| crystal | case | functional | remark | mean static electronic polarizability volume α′ [Å3] |
|---|---|---|---|---|
| gaseous Ir(thd)(CO)2 | name: dicarbonyl(2,2,6,6-tetramethyl-3,5-heptanedionato)iridium | ωB97M-V without VV10//ωB97X-D3(BJ) | not checked against measurements | 31.6 |
| gaseous WCp2H | name: bis(cyclopentadienyl)hydridotungsten | ωB97M-V without VV10//ωB97X-D3(BJ) | not checked against measurements | 21.0 |